Simulation summary

gaseous SbH(tBu)2, name: bis(tert-butyl)hydridoantimony by ωB97X-D3(BJ) → Hirshfeld charge on the Sb atom 0.20 e, Hirshfeld charge on the lone H on the central Sb -0.07 e, Hirshfeld charge on each tert-butyl ligand -0.07 e
gaseous SbCl3(NMe3)⁺, doublet, in loosely held pieces, cation of: trichloro(trimethylamine)antimony by ωB97X-D3(BJ) → Hirshfeld charge on the Sb atom 0.58 e, Hirshfeld charge on each Cl atom -0.15 e, Hirshfeld spin population on the Sb atom 0.00, Hirshfeld spin population on each Cl atom 0.00